Computed values

1. PdP2 [C2/c]: rev-vdW-DF2 d_min(Pd-Pd) 3.123 angstrom, d_min(P-P) 2.227 angstrom, nearest P–Pd separation 2.353 angstrom